- BiSbS2O2 (Cmcm, No. 63): MACE-MPA-0 (machine-learned potential) isotropic shear modulus μ (Hill approximation) 28.06 GPa, VRH-averaged elastic modulus E 76.42 GPa, frequency of the highest optical mode at Γ in the computed cell 529.5 cm-1, Poisson's ratio ν_H in the Hill approximation 0.362, polycrystalline longitudinal sound velocity 4.478 km s⁻¹, transverse wave speed c_T in a polycrystalline solid 2.083 km s⁻¹